Computed values

With r2SCAN+rVV10, we obtain for a free-standing (010) film of 6 cation layers cut from polar orthorhombic (Pca21) HfO2 (polar axis c, with 1 NH3 taken up on each face per 26 Å² cell) (remark: not checked against measurements) a mean bond length of NH3 bound to 1 cation (at the surface) of 2.30 Å, a mean Bader charge of NH3 bound to 1 cation (at the surface) of 0.07 e, a mean bond length of O bound to 2 cations (at the surface) of 2.00 Å, a mean Bader charge of O bound to 2 cations (at the surface) of -1.26 e, a mean bond length of O bound to 4 cations (at the surface) of 2.21 Å and a mean Bader charge of O bound to 4 cations (at the surface) of -1.36 e. With r2SCAN+rVV10, we obtain for a free-standing (101) film of 6 cation layers cut from rutile (P42/mnm) TiO2 (2×1 cell, with 1 NH3 taken up on each face per 50 Å² cell) (remark: not checked against measurements) a mean bond length of NH3 bound to 1 cation (at the surface) of 2.19 Å, a mean Bader charge of NH3 bound to 1 cation (at the surface) of 0.10 e, a mean bond length of O bound to 2 cations (at the surface) of 1.85 Å, a mean Bader charge of O bound to 2 cations (at the surface) of -1.12 e, a mean bond length of O bound to 3 cations (at the surface) of 2.01 Å and a mean Bader charge of O bound to 3 cations (at the surface) of -1.21 e. With r2SCAN+rVV10, we obtain for a free-standing (010) film of 6 cation layers cut from polar orthorhombic (Pca21) Hf0.5Zr0.5O2 (polar axis c, Hf and Zr in alternate planes, with 1 NH3 taken up on each face per 27 Å² cell) (remark: not checked against measurements) a mean bond length of NH3 bound to 1 cation (at the surface) of 2.30 Å, a mean Bader charge of NH3 bound to 1 cation (at the surface) of 0.07 e, a mean bond length of O bound to 2 cations (at the surface) of 2.01 Å, a mean Bader charge of O bound to 2 cations (at the surface) of -1.27 e, a mean bond length of O bound to 4 cations (at the surface) of 2.22 Å and a mean Bader charge of O bound to 4 cations (at the surface) of -1.36 e. Calculations on a free-standing (111) slab of polar orthorhombic (Pca21) ZrO2 with 5 cation layers (polar c axis, coverage of 3 NH3 per 46 Å² on each face) with r2SCAN+rVV10 (remark: not checked against measurements) yield a mean bond length of NH3 bound to 1 cation (at the polarization's negative face) of 2.42 Å, a mean Bader charge of NH3 bound to 1 cation (at the polarization's negative face) of 0.03 e, a mean bond length of O bound to 2 cations (at the polarization's negative face) of 2.05 Å, a mean Bader charge of O bound to 2 cations (at the polarization's negative face) of -1.30 e, a mean bond length of O bound to 3 cations (at the polarization's negative face) of 2.13 Å and a mean Bader charge of O bound to 3 cations (at the polarization's negative face) of -1.33 e.